{"formula": "orthorhombic ScRhAl2", "sg": "Cmcm, no. 63", "xc": "PBEsol", "formation energy from the elements [eV atom⁻¹]": -0.80}
{"formula": "monoclinic Si3O6S", "sg": "Cm, no. 8", "case": "spin-paired calculation", "xc": "r2SCAN+rVV10", "mass per unit volume [g/cm^3]": 2.08, "cohesive energy (E_coh) [eV atom⁻¹]": 6.13}
{"formula": "rhombohedral CaY4ReIr2AlH24", "sg": "R3m, no. 160", "xc": "HSE06", "calculated bandgap energy [eV]": 2.91}
{"formula": "monoclinic AlTiB2O6", "sg": "C2/c, no. 15", "xc": "Boltzmann equation in r2SCAN+U", "coherence fraction κC/κL at 300 K (r2SCAN+U, BTE) [%]": 3.47, "mean phonon Γ/ω at 300 K (r2SCAN+U BTE) [%]": 0.87}
{"formula": "tetragonal YMg4Nb3", "sg": "P4/mmm, no. 123", "case": "spin-orbit: if heavy", "xc": "linear response in r2SCAN", "electron-phonon coupling constant λ": 0.55}
{"formula": "orthorhombic MgCoRhS4", "sg": "Imma, no. 74", "case": "temperature: 300", "xc": "Boltzmann equation in r2SCAN", "average κL (r2SCAN, 300 K) [W/mK]": 21.8, "minimum over directions of the lattice thermal conductivity κl at 300 K from r2SCAN Boltzmann transport [W/mK]": 20.04, "max/min LTC anisotropy at 300 K (DFT-r2SCAN + BTE)": 1.16, "mean phonon Γ/ω at 300 K (r2SCAN BTE) [%]": 0.40, "off-diagonal fraction κOD/κL at 300 K (BTE, r2SCAN) [%]": 0.89}
{"formula": "triclinic In2GaAlSiTe4", "sg": "P1, no. 1", "xc": "phonons at Γ and the response to a field (r2SCAN+rVV10)", "static relative permittivity supplied to AMSET": 12.1, "effective polar-mode energy Epo [meV]": 22}
{"formula": "MgZn(CN2)2", "sg": "I-42d", "xc": "HSE06", "calculated bandgap energy [eV]": 4.73}